Computed values

Formula & System & Theory & Remark & Result \\
\hline
CH$_{2}$CHCHC* → CHCHCHC* + H* on Rh(100) & - & harmonic transition-state theory on optB88-vdW//rev-vdW-DF2 & the same calculation in rev-vdW-DF2 missed its lab check on barriers & log10 of the forward rate constant in s⁻¹ (200 °C) 9.7; log10 of the forward rate constant in s⁻¹ (300 °C) 10.3; log10 of the forward rate constant in s⁻¹ (400 °C) 10.8; log10 of the backward rate constant in s⁻¹ (300 °C, per site at unit coverages) 8.1 \\
the reaction TiF4* → TiF3* + F* on Si-terminated C54-TiSi2(111) precovered with 5.9 I per nm² & 1.36 nm² cell & harmonic transition-state theory on RPBE//rev-vdW-DF2 & the layer has a lower arrangement that the search missed; the surface itself rearranges; a lower path, on which other bonds change too, may exist; DFT didn't follow the whole path; may be too fast, as any rise to the separated fragments isn't counted; the reactant is unbound in this method, so this means little & log10 of the forward rate constant in s⁻¹ (200 °C) -22.2; log10 of the forward rate constant in s⁻¹ (300 °C) -16.6; log10 of the forward rate constant in s⁻¹ (400 °C) -12.6 \\
reaction Al(CH3)2(Cp)* → Al(CH3)2* + (Cp)* on Al-terminated Ni2Al3(10-11) & - & harmonic transition-state theory on r2SCAN+rVV10//rev-vdW-DF2 & the same calculation in rev-vdW-DF2 missed its lab check on barriers; an adsorbate's ring lies on the surface, and has nearly left its metal & log10 of the forward rate constant in s⁻¹ (200 °C) 12.9; log10 of the forward rate constant in s⁻¹ (300 °C) 13.1; log10 of the forward rate constant in s⁻¹ (400 °C) 13.1 \\
AlClI* dissociation to AlCl* + I* on the (110) face of Al-terminated D0₂₃ (ZrAl3-type) ZrAl$_{3}$ & - & harmonic transition-state theory on RPBE//rev-vdW-DF2 & - & log10 of the forward rate constant in s⁻¹ (200 °C) 11.4; log10 of the forward rate constant in s⁻¹ (300 °C) 11.6; log10 of the forward rate constant in s⁻¹ (400 °C) 11.8; log10 of the backward rate constant in s⁻¹ (300 °C, per site at unit coverages) 10.8 \\
reaction Ir(acac)(CO)$_{2}$* → Ir(CO)$_{2}$* + acac* on Ir(111) precovered with 3.7 NH per nm² & 1.61 nm² cell, acac: acetylacetonate & harmonic transition-state theory on rev-vdW-DF2 & this method missed its lab check on clean surfaces' barriers; the layer has a lower arrangement that the search missed; the barrier may be far too high, as the path may not begin at the reactant's lowest pose; the layer rearranges into a higher form than its reference, and a lower one may exist; the search may have missed a lower arrangement of the layer; DFT didn't follow the whole path; may be too fast, as any rise to the separated fragments isn't counted & log10 of the forward rate constant in s⁻¹ (200 °C) -2.5; log10 of the forward rate constant in s⁻¹ (300 °C) 0.2; log10 of the forward rate constant in s⁻¹ (400 °C) 2.1; log10 of the reaction probability per collision from the gas (300 °C, if the layer doesn't block it) 0.0 \\
OOH* → OH* + O* on Pt(111) & - & harmonic transition-state theory on RPBE//rev-vdW-DF2 & no saddle was found on the path & log10 of the forward rate constant in s⁻¹ (200 °C) 12.9; log10 of the forward rate constant in s⁻¹ (300 °C) 13.0; log10 of the forward rate constant in s⁻¹ (400 °C) 13.1; log10 of the backward rate constant in s⁻¹ (300 °C, per site at unit coverages) -0.2 \\
the reaction Mo(PhEt)* + O* → Mo* + cyclo[C(CH2CH3)(O)CHCHCHCHCH]* on Mo(110) & PhEt: ethylbenzene & harmonic transition-state theory on rev-vdW-DF2 & this method missed its lab check on barriers; an adsorbate's ring lies on the surface, and has nearly left its metal; the saddle is only one stage's, and another may be higher; the barrier may be far too high, as the path may not begin at the reactant's lowest pose; DFT didn't follow the whole path & log10 of the forward rate constant in s⁻¹ (200 °C, per site at unit coverages) -18.4; log10 of the forward rate constant in s⁻¹ (300 °C, per site at unit coverages) -13.0; log10 of the forward rate constant in s⁻¹ (400 °C, per site at unit coverages) -9.3 \\
surface reaction Ni(C$_{2}$H$_{4}$)Cl_ads → NiCl_ads + C$_{2}$H$_{4}$_ads on NiAl(100), Al termination & - & harmonic transition-state theory on RPBE//rev-vdW-DF2 & - & log10 of the forward rate constant in s⁻¹ (200 °C) 7.3; log10 of the forward rate constant in s⁻¹ (300 °C) 8.4; log10 of the forward rate constant in s⁻¹ (400 °C) 9.1; log10 of the backward rate constant in s⁻¹ (300 °C, per site at unit coverages) 4.8 \\
CH$_{3}$OH* → CH$_{2}$OH* + H* on Ru(0001) precovered with 11.8 F/nm² & 1.02 nm² cell & harmonic transition-state theory on rev-vdW-DF2 & this method missed its lab check on clean surfaces' barriers; the barrier may be too high, as the path starts above the reactants' lowest state & log10 of the forward rate constant in s⁻¹ (200 °C) -1.6; log10 of the forward rate constant in s⁻¹ (300 °C) 0.8; log10 of the forward rate constant in s⁻¹ (400 °C) 2.5 \\
elementary step MoF$_{5}$* → MoF$_{4}$* + F* on the Si termination of Mo$_{3}$Si(110) at 5.2 nm⁻² I precoverage & 1.35 nm² cell & harmonic transition-state theory on RPBE//rev-vdW-DF2 & may be too fast, as any rise to the separated fragments isn't counted & log10 of the forward rate constant in s⁻¹ (200 °C) 8.7; log10 of the forward rate constant in s⁻¹ (300 °C) 9.5; log10 of the forward rate constant in s⁻¹ (400 °C) 10.0; log10 of the reaction probability per collision from the gas (300 °C, if the layer doesn't block it) -9.7 \\
AlHCl* → AlH* + Cl* on Al/Cu-terminated η2-CuAl(001) (axes b < c < a) & - & harmonic transition-state theory on RPBE//rev-vdW-DF2 & the saddle has no imaginary mode on a rigid slab & log10 of the forward rate constant in s⁻¹ (200 °C) 6.7; log10 of the forward rate constant in s⁻¹ (300 °C) 7.6; log10 of the forward rate constant in s⁻¹ (400 °C) 8.2; log10 of the backward rate constant in s⁻¹ (300 °C, per site at unit coverages) 7.8 \\
SiH$_{2}$I$_{2}$* → SiHI$_{2}$* + H* over Ni/Si-terminated NiSi(111) carrying 1.9 dmap/nm² & 1.54 nm² cell, dmap: 1-dimethylamino-2-propoxide & harmonic transition-state theory on RPBE//rev-vdW-DF2 & the layer has a lower arrangement that the search missed; the reactant is unbound in this method, so this means little & log10 of the forward rate constant in s⁻¹ (200 °C) 11.7; log10 of the forward rate constant in s⁻¹ (300 °C) 12.0; log10 of the forward rate constant in s⁻¹ (400 °C) 12.1 \\
reaction H$_{2}$* + Cl* -> HCl* + H* on aluminum/iridium-terminated IrAl(110) precovered with 7.8 Cl/nm² & 1.02 nm² cell & harmonic transition-state theory on r2SCAN+rVV10//rev-vdW-DF2 & the same calculation in rev-vdW-DF2 missed its lab check on clean surfaces' barriers; the layer rearranges into a higher form than its reference, and a lower one may exist & log10 of the forward rate constant in s⁻¹ (200 °C, per site at unit coverages) 0.1; log10 of the forward rate constant in s⁻¹ (300 °C, per site at unit coverages) 1.6; log10 of the forward rate constant in s⁻¹ (400 °C, per site at unit coverages) 2.7; log10 of the backward rate constant in s⁻¹ (300 °C, per site at unit coverages) -2.2 \\
the reaction Hf(NH3)Cl* → Hf(NH3)* + Cl* on Hf/N-terminated HfN(100) & - & harmonic transition-state theory on optB88-vdW//rev-vdW-DF2 & the same calculation in rev-vdW-DF2 missed its lab check on barriers & log10 of the forward rate constant in s⁻¹ (200 °C) 5.6; log10 of the forward rate constant in s⁻¹ (300 °C) 6.7; log10 of the forward rate constant in s⁻¹ (400 °C) 7.5 \\
the reaction Hf(CH3O)(MeCp)* → Hf(CH3O)* + (MeCp)* on Si-terminated HfSi(210) (axes b < c < a) & - & harmonic transition-state theory on RPBE//rev-vdW-DF2 & DFT didn't follow the whole path & log10 of the forward rate constant in s⁻¹ (200 °C) -10.9; log10 of the forward rate constant in s⁻¹ (300 °C) -6.7; log10 of the forward rate constant in s⁻¹ (400 °C) -3.8; log10 of the backward rate constant in s⁻¹ (300 °C, per site at unit coverages) 8.3 \\
the reaction C2H2* → CHC* + H* on Co/Si-terminated CoSi2(110) & - & harmonic transition-state theory on RPBE//rev-vdW-DF2 & - & log10 of the forward rate constant in s⁻¹ (200 °C) -5.0; log10 of the forward rate constant in s⁻¹ (300 °C) -1.8; log10 of the forward rate constant in s⁻¹ (400 °C) 0.5; log10 of the backward rate constant in s⁻¹ (300 °C, per site at unit coverages) 6.1; log10 of the reaction probability per collision from the gas (300 °C) -2.1 \\
the reaction AlH3(N(CH3)3)* → AlH2(N(CH3)3)* + H* on Al-terminated Al3Ti(110) precovered with 3.6 N(CH3)2 per nm² & 1.4 nm² cell & harmonic transition-state theory on RPBE//rev-vdW-DF2 & an adsorbed state may be short-lived; it may split as it lands; the layer rearranges into a higher form than its reference, and a lower one may exist; may be too fast, as any rise to the separated fragments isn't counted; the reactant is unbound in this method, so this means little & log10 of the forward rate constant in s⁻¹ (200 °C) 1.2; log10 of the forward rate constant in s⁻¹ (300 °C) 3.0; log10 of the forward rate constant in s⁻¹ (400 °C) 4.2 \\
the reaction IrCl(CO)3* → IrCl(CO)2* + CO* on Si-terminated IrSi(011) (axes b < a < c) precovered with 7.6 Si per nm² & 1.57 nm² cell & harmonic transition-state theory on optB88-vdW//rev-vdW-DF2 & the same calculation in rev-vdW-DF2 missed its lab check on clean surfaces' barriers; an adsorbed state may be short-lived; it may split as it lands; only an estimate, as no saddle converged; may be too fast, as any rise to the separated fragments isn't counted & log10 of the forward rate constant in s⁻¹ (200 °C) 9.2; log10 of the forward rate constant in s⁻¹ (300 °C) 10.3; log10 of the forward rate constant in s⁻¹ (400 °C) 11.1 \\
SiI$_{2}$N(C(CH$_{3}$)(NCH(CH$_{3}$)$_{2}$))(CH(CH$_{3}$)$_{2}$)* → SiIN(C(CH$_{3}$)(NCH(CH$_{3}$)$_{2}$))(CH(CH$_{3}$)$_{2}$)* + I* on the Co/Si-terminated CoSi(100) surface & - & harmonic transition-state theory on RPBE//rev-vdW-DF2 & close to its periodic image, so may depend on the cell's size & log10 of the forward rate constant in s⁻¹ (200 °C) 10.9; log10 of the forward rate constant in s⁻¹ (300 °C) 11.2; log10 of the forward rate constant in s⁻¹ (400 °C) 11.4; log10 of the backward rate constant in s⁻¹ (300 °C, per site at unit coverages) 3.2 \\
the reaction SiH3N(CH3)2* → N(CH3)2* + SiH3* on Ru/Si-terminated CsCl-type RuSi(110) precovered with 12.3 F per nm² & 0.97 nm² cell & harmonic transition-state theory on RPBE//rev-vdW-DF2 & the surface itself rearranges; the layer rearranges into a lower form than its reference; an adsorbed state may be short-lived; it may split as it lands; the layer has a lower arrangement that the search missed; counts from the reactant's rearranged layer; the top may be too high, as its layer is in a higher form than the reactant's; may include a further rebuilding of the surface; only an estimate, as no saddle converged; may be too fast, as any rise to the separated fragments isn't counted & log10 of the forward rate constant in s⁻¹ (200 °C) -60.6; log10 of the forward rate constant in s⁻¹ (300 °C) -48.0; log10 of the forward rate constant in s⁻¹ (400 °C) -39.1 \\